DFT results

With r2SCAN, we obtain for CCrMo (P3m1) a crystallographic density Dx of 7.920 g/cm3, an average nearest-neighbor distance ⟨dNN⟩ of 2.030 angstrom, an a of 2.948 angstrom, a lattice parameter c of 13.37 angstrom and a mean distance d_avg of the 3 nearest atoms from the Cr site of 1.976 angstrom.
Calculations on Fe₆InGaB (P6̄) (spins ferromagnetic) with PBEsol yield an atomic volume of 12 Å3/atom.